DFT results

We ran r2SCAN+rVV10 on an F atom (bonded to Al; accepting an H bond from O; one of 2 alike) of intact adsorbed AlF3 on α-cristobalite SiO2(101) with 4.9 single silanols per nm² (coverage 0.61 per nm²) and found that its d(F–Al) is 1.67 angstrom, its H···A contact length of the accepted hydrogen bond (D = O) is 1.75 angstrom and its vertical distance above the highest heavy atom of the adsorbate-free surface is 1.7 angstrom.

We ran DFT (PBEsol) on wurtzite Al0.67Sc0.33N with germanium substituted on 6.25% of cation sites and a compensating cation-vacancy concentration of 2.08% of cation sites (stress-free, one quasi-random Al28Sc16Ge3N48 cell) and found that its clamped static relative permittivity perpendicular to the c axis is 10.29 and its ε_zz (static, z ∥ c) at constant strain is 14.46.

When the etch step *ZrF4 + HF(g) → *ZrF4-F + H (on 1 O) (HF splitting its H-F bond) on fluorinated monoclinic ZrO2(-111), with 18.0 F per nm² (at a site with one Zr that starts bonded to O at 1.97, O at 1.99, O at 2.24, F at 2.02, F at 2.07, F at 2.16 and F at 2.36 Å, 1.33 nm² cell) is calculated with transition-state theory on RPBE//r2SCAN+rVV10 (remark: not checked against measurements; the surface is metastable, as it has a lower form), the log base 10 of the number of barrier crossings per second per open site from the gas at 25 °C and 1 Torr is -19.8, the log base 10 of the number of barrier crossings per second per open site from the gas at 250 °C and 1 Torr is -10.4 and the log base 10 of the number of barrier crossings per second per open site from the gas at 600 °C and 1 Torr is -5.3.

We ran DFT (r2SCAN) on an In atom (neighbours O at 2.09, 2.12, 2.16, 2.18, 2.19 and 2.21 Å; nearest metal Ga at 2.92 Å; 3.28 Å from the defect) at interstitial H (charge 0; as H on metal; nearest metals Zn at 1.8 Å, Ga at 2.2 Å, In at 3.2 Å, In at 3.3 Å and Ga at 3.3 Å) in amorphous multicomponent oxide with In, Ga and Zn cations in a mole ratio of 1:2:1 (remark: a learned potential made the glass; the structure isn't a minimum in HSE06; this form is never the stable one in HSE06) and found that its atomic s spin population ρ_s in the PAW sphere is -0.001 electrons, its on-site p spin magnetisation within the PAW radius is -0.001 electrons and its d-projected spin population within the atomic PAW sphere is 0.000 electrons.

When a Si dangling bond with three C neighbors and an added O atom near the polar 4H-SiC/SiO2 interface (0.8 Å into the 4H-SiC from interface 1, the Si face, (0001), of 4H-SiC against SiO2) is calculated with hybrid DFT (HSE06) (remark: one site in one model; a lower structure may be missing; the passivant also bonds to other atoms; the defect moves or rebonds away from this site; this method missed its lab check), the thermodynamic charge-state transition energy (+1/-1) measured from the valence band top of 4H-SiC is 0.58 eV.

We ran r2SCAN+rVV10 on the reaction SnH4(g) → SnH3* + H* (dissociative adsorption) at two neighbouring rebonded atoms at a step's foot (bare Si and bare Si) on clean stepped Si(001)-2×1 with rebonded SB steps (4.73 nm² cell) (remark: a structure isn't fully relaxed; the steps were kept buckled, though a level form with spins is lower in some methods) and found that its zero-point vibrational contribution to the energy of reaction, with the separated reactants as the zero of energy and the product as the final state is 0.08 eV.

We ran DFT (r2SCAN) on an In atom (bonded to 6 O; 3.84 Å from the defect) at an O vacancy holding one H (charge +1; as H on metal; the missing O was bonded to 2 In, 1 Ga and 1 Zn; nearest metals Ga at 2.0 Å, Zn at 2.2 Å, In at 2.4 Å, In at 2.6 Å and In at 2.8 Å) in amorphous multicomponent oxide with In, Ga and Zn cations in a mole ratio of 4:1:1 (remark: such values missed their lab check, which had only other elements; a learned potential made the glass) and found that its ¹¹⁵In quadrupolar coupling constant C_Q is 338 MHz and its quadrupolar asymmetry parameter η_Q is 0.88.

When the gas-phase reaction Zr(nBu)Cl3 → ZrCl3 + nBu is calculated with a collision-limit estimate on PBE0-D3(BJ) (remark: not checked against measurements), the common logarithm of an upper bound on the high-pressure-limit rate constant in s⁻¹ at 200 °C is -10.8, the common logarithm of an upper bound on the high-pressure-limit rate constant in s⁻¹ at 300 °C is -5.5 and the common logarithm of an upper bound on the high-pressure-limit rate constant in s⁻¹ at 400 °C is -1.8.